Computed values

| Crystal | System | Theory | Remark | ⟨vF⟩ [×10⁵ m/s] |
|---|---|---|---|---|
| T′-La2O4Pd | r2SCAN structure | GGA-PBEsol | it has a gap, or nearly one, in some functional, so may be no metal | 3.68 |